Simulation summary

Crystal  Symmetry  Theory  Calculated band gap [eV]
ZrMn₂CP  Cmcm, no. 63  r2SCAN  0.00
TlInBrCl  R3m, no. 160  HSE06  2.19